Within rev-vdW-DF2, SiF adsorbed on the NiSi (010) facet terminated by nickel and silicon (b axis shortest, c axis longest) is found to have a shortest Si–Ni bond length between adsorbate and surface of 2.27 Å, a shortest Si-Si bond length at the adsorbate/surface interface of 2.40 Å and a fluorine–silicon bond length in the adsorbate of 1.62 Å. Within r2SCAN on r2SCAN+rVV10 geometries, the reaction Si-O + H2 → Si-H + H-O of one molecule with one Si-O bond in OSG (SiCOH) with one methyl group per three Si atoms (modeled as Si₃₀C₁₀O₅₅H₃₀) (at one 1.62 Å bond picked for a low transition state, with the attacked Si bonded to 4 O, and the leaving O to 2 Si at an angle of 122° to the bond) (remark: barely checked against measurements; the glass is a bond-switching model; probably about 0.2 eV too low, to judge by coupled cluster on molecules) is found to have a ΔE‡ (relative to the separated gas molecule and glass) of 2.20 eV and an E_act with respect to the molecule's most favorable state next to the bond of 2.22 eV. polar o-HfO₂ co-doped with cation-site Sc (12.5%) and anion-site F (6.25%) (stress-free, one quasi-random Hf28Sc4O60F4 cell, uniform polarization reversal with the polar and spacer layers swapping roles) was studied in DFT (PBEsol) (remark: the same calculation in r2SCAN+rVV10 missed its lab check; another path to the same state is lower; real films switch at far lower fields), where its homogeneous-switching coercive field from the path's steepest slope, forward equals 17.9 MV/cm and its homogeneous-switching coercive field from the path's steepest slope, backward equals 10.3 MV/cm. Within RPBE-D3//r2SCAN+rVV10, HF adsorbed on Si(100)-(2×1), with one Br on each dimer atom (coverage 0.85 per nm², intact) (remark: not checked against measurements) is found to have an adsorption energy, negative when adsorption is favourable of -0.01 eV. A Si dangling bond (backed by two Si and one Ge, a centre of the Pb family) near the interface of SiO₂ on pseudomorphic Si₀.₇₅Ge₀.₂₅(001) with the in-plane lattice constant of Si (0.9 Å into the Si0.75Ge0.25 from interface 1, total charge +1, reaction: Si-H + H in a bond of the channel → bare Si + H2) was studied in r2SCAN + harmonic transition-state theory (remark: one path at one site in one model; the reactants have a lower arrangement; a lower spin state wasn't relaxed; only H's modes are counted; no tunnelling; the same calculation in HSE06 missed its lab check), where its forward H/D kinetic isotope effect at 125 °C equals 2.0 and its forward H/D kinetic isotope effect at 400 °C equals 1.6. the gas-phase reaction P(iPr)3 → PH(iPr)2 + propene was studied in ωB97M-V//PBE0-D3(BJ) (remark: not checked against measurements), where its single-step enthalpy barrier at 298 K equals 302.2 kJ mol⁻¹, its Gibbs free energy of activation at 298 K and 1 bar (one step) equals 301 kJ mol⁻¹, its Gibbs free energy of activation at 500 K and 1 bar (one step) equals 300 kJ mol⁻¹ and its Gibbs free energy of activation at 700 K and 1 bar (one step) equals 300 kJ mol⁻¹. Within PBEsol + Boltzmann transport with a constant mean free path, YRhB₄ (space group Pbam) (r2SCAN structure, axes c < a < b) (remark: the same calculation in r2SCAN missed its lab check; the mean Hall coefficient's sign depends on the scattering that is assumed) is found to have an ordinary RH at 295 K (H ∥ a, low-field limit, negative if electron-like) of -1.99 ×10⁻¹⁰ m³/C, an ordinary Hall effect (OHE) coefficient in a weak b-axis magnetic field at 295 K (negative for electrons) of 3.83 ×10⁻¹⁰ m³/C, a low-field ordinary Hall coeff. (295 K, B ∥ c, n-type negative) of -4.82 ×10⁻¹⁰ m³/C and a direction-averaged initial slope dρ_H/dB of the ordinary Hall resistivity at 295 K (negative if electron-like) of -0.992 ×10⁻¹⁰ m³/C. The reaction [C2H3O2]* + Hf(NO3)4 → NO3* + [C2H3O2]Hf(NO3)3 at a full inhibitor layer of acetic acid (bound by AcOH + OH* → C2H3O2* + H2O; 3.4 per nm²) on amorphous SiO₂ surface with an OH density of 4.1 nm⁻² (1.45 nm² cell) was studied in r2SCAN+rVV10 (remark: an unconfirmed saddle; one patch of a glass that a learned potential made; the slab has a lower form), where its Bader partial charge on the reacting Si atom in the transition-state structure equals 3.33 e and its Bader partial charge on the reacting Hf atom in the transition-state structure equals 2.72 e. a cyclo[CH₂CH₂CH₂CH₂CH₂] adsorbate on Ni-terminated Ni₂Si(100) in the δ phase (setting with b < a < c) was studied in rev-vdW-DF2, where its d_max(C-C) within the adsorbate equals 1.55 Å. nitrogen on oxygen's site in a stack of monoclinic HfO₂(010) sandwiched between TiN(001) electrodes (10.0 Å from the electrode's outer plane at interface 1, in the monoclinic HfO2, at a site bonded to 3 Hf, 9.4×10¹³ per cm²) was studied in hybrid DFT (HSE06) (remark: one site in one model), where its charge state at the electrode Fermi level equals -1 e, its electrons donated by the defect to the electrode (Bader) equals -0.47, its length of the shortest bond formed by the N atom, with Hf equals 1.97 Å and its Bader charge on N equals -1.70 e. the aqueous cleavage of the Al-O bond of Al(OH)2(H2O)-OSi(OH)3 (a cluster model of a silicate of Al) by H2O2 (keeping its O-O bond) (3 further explicit waters, etchant at 1 mol/L, a path on which the metal first binds the new group) was studied in PBE0-D3(BJ)/SMD//B3LYP-D4 (remark: this method missed its lab check; includes the metal's uptake of water; the metal may hold too few waters; forms with a further bridge, which can be much lower, were left out), where its ΔG of INT3 vs. separated reactants (bond intact, new ligand other than H2O on the metal, 25 °C) equals 28.5 kJ mol⁻¹, its G(TS4) − G(separated reactants) for Al-O cleavage at 25 °C equals 47.0 kJ mol⁻¹ and its free energy of the product complex with respect to the isolated reactants at 25 °C equals 13.0 kJ mol⁻¹. Within r2SCAN + spin-orbit coupling + Boltzmann transport with a constant relaxation time, Sr₁₀Al₄Si₆O (space group Immm) (r2SCAN structure, axes a < b < c) (remark: the same calculation in r2SCAN missed its lab check on Hall coefficients for a constant mean free path; the mean Hall coefficient's sign depends on the scattering that is assumed; so anisotropic that a polycrystal's value can lie far from the mean; numerically unsure, as it hardly conducts in one direction) is found to have an ordinary RH at 295 K (H ∥ a, low-field limit, negative if electron-like) of -149 ×10⁻¹⁰ m³/C, an ordinary Hall effect (OHE) coefficient in a weak b-axis magnetic field at 295 K (negative for electrons) of -44.5 ×10⁻¹⁰ m³/C, a low-field ordinary Hall coeff. (295 K, B ∥ c, n-type negative) of -2.37 ×10⁻¹⁰ m³/C and a direction-averaged initial slope dρ_H/dB of the ordinary Hall resistivity at 295 K (negative if electron-like) of -65.3 ×10⁻¹⁰ m³/C. Within HSE06 on r2SCAN geometries, an O vacancy (charge +1; the missing O was bonded to 1 In, 1 Ga and 2 Zn; nearest metals Ga at 1.9 Å, Zn at 2.2 Å, Zn at 2.2 Å, In at 2.4 Å and In at 3.5 Å) in In-Ga-Zn oxide (amorphous, 3:2:1 metal atomic ratio) (remark: not checked against measurements; a learned potential made the glass; it may ionize in a larger cell; this form is never the stable one in HSE06) is found to have a standard deviation of the complete electron paramagnetic resonance line shape from hyperfine coupling to indium, gallium and hydrogen nuclei of 55.7 mT, a standard deviation σ of the entire In, Ga and H hyperfine pattern in ESR after removing the nucleus with the largest contribution of 16.7 mT and a spin PR (fraction of the ~170-atom supercell) of 0.041. Within hybrid DFT (HSE06), L21 Pd₂HfAl (remark: not checked against measurements; the lattice has imaginary phonons at 295 K in one or more functionals) is found to have a spin-summed Fermi surface area of 26.2 Å⁻², an average Fermi velocity of 6.19 ×10⁵ m/s and a g(EF), electronic density of states per atom at the Fermi level of 0.457 states/(eV atom). Al(EtCp)Cl adsorbed on Al/Co-terminated CoAl(110) was studied in rev-vdW-DF2, where its aluminum–chlorine bond length in the adsorbate equals 2.15 Å. ZnO (space group P63mc) with 2.08% Hf occupancy of the Zn sites (8.8×10²⁰ Hf atoms per cm³) (periodic array of neutral dopants, at the undoped r2SCAN lattice, no spin-orbit coupling) was studied in DFT (r2SCAN) (remark: not checked against measurements), where its dopant scattering strength for electrons 1.05 eV from the band edge at scattering vector 0.60 Å⁻¹, as rms matrix element times cell volume equals 18 eV Å³. aqueous-phase oxidation by the HO₂⁻ anion of the Ge–H bond in SiGe modeled as a GeH(SiH₃)F–H cluster (3 further explicit waters, etchant at 1 mol/L, multistep oxidation) was studied in PBE0-D3(BJ)/SMD//B3LYP-D4 (remark: this method missed its lab check), where its ΔGRC relative to isolated reactants (T = 25 °C) equals 18.6 kJ mol⁻¹, its G(adduct intermediate) − G(separated reactants) at 25 °C equals -13.4 kJ mol⁻¹, its TS2 free energy relative to the sum of the isolated reactants (H-O forms as Ge-H and O-O break with H transfer, T = 25 °C) equals 87.9 kJ mol⁻¹ and its free energy of the product complex with respect to the isolated reactants at 25 °C equals -378.3 kJ mol⁻¹. Cobalt hopping between interstitial positions in Nb₄N₃ (space group I4/mmm) was studied in DFT (r2SCAN) (remark: not checked against measurements), where its migration barrier in all three dimensions equals 3.60 eV and its highest saddle-point energy along the Co diffusion path relative to bulk Co equals 6.18 eV. Substitutional carbon paired with the hydrogen interstitial in Ge (at the measured lattice, charge -1, C3v symmetry, local vibrational mode: the highest of 4, mainly a stretch of C-H) was studied in RPBE, where its harmonic frequency calculated in the 64-atom host supercell with one k-point equals 2815 cm⁻¹. Within scalar-relativistic MP2, an isolated pair of neutral Sn and Bi atoms (lowest electronic state found, classical scattering by the repulsive part of the potential, by centre-of-mass energy) (remark: not checked against measurements) is found to have a transport cross section at 100 eV of 5.97 Å² and a transport cross section at 300 eV of 3.97 Å². Within DFT (LDA), perovskite-type SrTiO₃ in which hafnium replaces 1 of the titanium atoms in 4 formula units ((001) film at -3% biaxial strain, space group P4, pseudocubic axes a ≤ b) (remark: not checked against measurements; for one orientation of the dopants) is found to have a lattice parameter a of 3.786 Å, a cell length b of 3.786 Å, a unit-cell dimension c of 4.030 Å, a Vf.u. of 57.76 Å^3 and an average bond angle at the anions bridging octahedra of 165.3 °. Within DFT (r2SCAN), H interstitial in amorphous In-Ga-Zn-O (In:Ga:Zn = 5:1:3) (168-atom sample no. 5) (remark: a learned potential made the glass; not checked against measurements; the RPA puts such levels lower in energy) is found to have a position of the (+1/-1) defect level below the bottom of the conduction band (energetically most favourable site for each charge, hydride centres only at -1) of -1.49 eV. Within DD-r2SCAN, the oxygen self-interstitial paired with the oxygen self-interstitial in α-Al₂O₃ (in its lowest form at each charge) (remark: the supercell may bias an open shell's anisotropy; not checked against measurements) is found to have a biaxial strain coefficient of the formation energy ((001) plane, tensile strain positive) in charge state +1, Fermi energy at the valence-band maximum of -503 meV/%, a lowest slope of formation energy vs. tensile strain among defect orientations, uniaxial stress along [100], charge +1, Fermi level at the valence band maximum of -240 meV/% and a formation energy change per unit tensile strain under [100] uniaxial stress, highest value over orientations, q = +1, EF at the valence band maximum of -115 meV/%. Within scalar-relativistic r2SCAN, a two-atom system of uncharged Ni and Hg in free space (lowest electronic state found, the interaction energy over the bare nuclei's repulsion) (remark: not checked against measurements) is found to have a screening function of the repulsive pair potential at 0.35 Å of 0.0857, a screening function of the repulsive pair potential at 0.4 Å of 0.0667, a screening function of the repulsive pair potential at 0.45 Å of 0.0529, a screening function of the repulsive pair potential at 0.5 Å of 0.0424, a screening function of the repulsive pair potential at 0.6 Å of 0.0269 and a screening function of the repulsive pair potential at 0.7 Å of 0.0173. Within r2SCAN with semicore states, a Ga atom (bonded to 5 O at 1.85 to 2.14 Å) in In-Ga-O in the amorphous phase (In:Ga at. ratio 1:1) (defect-free, quenched sample 4) (remark: such values missed their lab check; a learned potential made the glass) is found to have a ⁷¹Ga quadrupole coupling C_Q (eQV_zz/h) of -16.1 MHz. Within RPBE on rescaled r2SCAN geometries, a free-standing 0.68 nm thick (110) film of WSi2 (space group I4/mmm) (3 atomic layers, with 5.6 N atoms/nm² adsorbed in an ordered layer on the top face) (remark: this method missed its lab check on elements' work functions) is found to have a (Φ_top + Φ_bottom)/2 of 4.81 eV. the aqueous half-reaction [CrCl2(H2O)4]⁺ + e⁻ ⇌ [CrCl2(H2O)3] + H2O was studied in ωB97M-V/SMD//B3LYP-D4 with no outer waters and a literature proton hydration energy (remark: this method missed its lab check; the method's mean absolute error on like measurements is 0.49 V), where its standard reduction potential vs. SHE equals 0.19 V. An O atom (neighbours Zn at 1.94 Å (which has 4 O), In at 2.01 Å (5 O), In at 2.10 Å (6 O), Zn at 2.19 Å (4 O); 2.2 Å from the defect) at an O vacancy (charge +2; the missing O was bonded to 2 In, 1 Ga and 1 Zn; nearest metals Zn at 2.1 Å, In at 2.4 Å, Ga at 2.5 Å, In at 2.7 Å and Zn at 3.3 Å) in In-Ga-Zn oxide (amorphous, 3:1:1 metal atomic ratio) was studied in r2SCAN with half a core hole (remark: such values missed their lab check; a learned potential made the glass; includes a lasting rearrangement of the glass), where its O K-edge XAS onset shift vs. the same atom in the defect-free structure equals 0.19 eV and its O K-edge absorption centroid shift relative to the same atom without the defect equals -0.01 eV. a 6-atom In cluster on bare MgO(100) (lowest form found, unreacted with the surface) was studied in rev-vdW-DF2 (remark: the same calculation in r2SCAN+rVV10 missed its lab check), where its Eb = [n E_adatom/slab − E_cluster/slab − (n − 1) E_slab]/n equals 1.09 eV, its E_(N−1) + E1 − EN (adsorbed clusters and isolated adatom) equals 1.50 eV, its Eb = (E_slab + n E_atom − E_cluster/slab)/n equals 1.80 eV, its fragmentation energy, N → 4 + 2 atoms, both fragments adsorbed equals 1.12 eV and its fragmentation energy, N → 3 + 3 atoms, both fragments adsorbed equals 2.02 eV. Within PBEsol + Kubo-Greenwood, randomly placed W atoms on Si sites in W5Si3 (space group I4/mcm) (6.2 per 100 lattice sites, or 17% of the Si sites, atoms at rest, averaged over directions) (remark: not checked against measurements; spin-orbit coupling, which is left out, would probably raise it) is found to have a ρ0 of 120 μΩ cm and a ratio of residual resistivity ρ0 to defect content of 19 μΩ cm per % of sites. Within rev-vdW-DF2//r2SCAN+rVV10, the reaction RuCpEt(CO)2 → Ru(C5H5)(CO)2* + Et* (RuCpEt(CO)2 = dicarbonyl(cyclopentadienyl)(ethyl)ruthenium) on bare (111) face of platinum (1.07 nm² cell) (remark: r2SCAN+rVV10 missed its lab check on barriers; a lower path may exist; its electronic state is in doubt) is found to have an activation barrier relative to the adsorbed state of 0.91 eV and an ETS − E(separated reactants) of -1.22 eV. Within DFT (r2SCAN), Ru on Ga's site in zinc-blende GaP (space group F-43m) (net spin 1 μB at charge 0 and 2 μB at charge -1) (remark: the spin is unsure; such energies were too low in their lab check) is found to have a vertical emission energy for radiative electron capture at charge state 0 of 0.50 eV, a vertical defect-to-conduction-band transition energy, initial charge -1 of 0.83 eV, a vertical emission energy for radiative hole capture at charge state -1 of 1.02 eV and a vertical photoionisation energy for hole release from charge state 0 of 1.35 eV.